{"compound": "ZnMn2O6", "space_group": "P-31m", "method": "r²SCAN+U+rVV10", "magnetic moment [μB per atom]": 0.44}